Within DFT-r2SCAN, a neutral Zr vacancy (V_Zr) in ZrN (I4/mmm, No. 139) (under +1.6% of biaxial strain in the (001) plane, 32-atom cell) is found to have a density of states within about 0.4 eV of the Fermi level of 0.318 states/eV per atom.

Within TM, N at the O position (N_O) in Ba₂LaTaO₆ (R-3, No. 148) (1 in 18) is found to have a calculated gap between filled and empty levels of 0.747 eV.